Simulation summary

bare ruthenium (0001) substrate, band of the symmetric Ru-C stretch of CH3 bonded to three Ru (one mode per cell) at the reacting site after the step NMe2* → NMe* + CH3* (earlier: NMe2 is adsorbed alone), computational cell 1.0 nm² in area; rev-vdW-DF2 (remark: such values missed their lab check in r2SCAN+rVV10; the product may have lower forms); harmonic vibrational wavenumber ν̃: 383 cm⁻¹
gallium zinc oxide (amorphous, 1 Ga per 5 Zn), Zn atom (neighbours O at 1.95, 2.01, 2.03 and 2.15 Å; nearest metal Zn at 2.73 Å; 5.11 Å from the defect) at an O vacancy holding one H (charge 0; as H on metal; the missing O was bonded to 2 Ga and 1 Zn; nearest metals Ga at 1.7 Å, Zn at 2.0 Å, Ga at 2.9 Å, Zn at 3.0 Å and Zn at 3.3 Å); r2SCAN meta-GGA (remark: not checked against measurements; a learned potential made the glass; it may ionize in a larger cell; the isotropic part lacks core polarization; this form is never the stable one in HSE06); A_iso(⁶⁷Zn): 16.7 MHz; principal ⁶⁷Zn hyperfine coupling constant of smallest magnitude: 16.3 MHz; intermediate-magnitude principal component of the zinc-67 hyperfine interaction: 16.4 MHz; principal value of A(⁶⁷Zn) with the largest magnitude: 17.4 MHz
SiO2(101) (α-cristobalite, 4.9 single silanols/nm²), band of the symmetric C-H stretch of CH3 bonded to C (one mode per cell) at the reacting site after the step O-MoCl4* + AlEt3 → O-MoEtCl3* + AlEt2Cl (earlier: MoCl5 binds at O-H and loses Cl as HCl), computational cell 1.6 nm² in area; r²SCAN+rVV10 (remark: such values missed their lab check in r2SCAN+rVV10; the product may have lower forms); harmonic vibrational wavenumber ν̃: 3014 cm⁻¹; anharmonic frequency (Morse estimate): 2884 cm⁻¹; ω_harm (D in place of H): 2165 cm⁻¹
α-AlF3(01-12), five-coordinated site, ligand transfer F* + SiCl2(CH3)2 → Cl* + SiFCl(CH3)2, which hands Cl to a top Al atom (originally bonded to 5 F), periodic surface cell, 1.92 nm² in area; r²SCAN+rVV10 (remark: not checked against measurements; the ligand ends on another atom); reaction energy from the deepest bound state found to the separated products: 1.60 eV